Compound  Space group  Theory  Result
Y3Au2Zn  P4/mmm  PBEsol  electronic density of states near the Fermi level (within about 0.2 eV) 0.697 states/eV per atom; Hill-averaged shear modulus G<sub>H</sub> 35.93 GPa; E<sub>Hill</sub> 94.38 GPa; second-order elastic constant C<sub>11</sub> 122.5 GPa; second-order elastic constant C<sub>12</sub> 66.97 GPa; second-order elastic constant C<sub>13</sub> 64.07 GPa
KAcSnPbSe<sub>4</sub>  I-4m2, No. 119  r²SCAN  ΔH<sub>f</sub> -1.28 eV/atom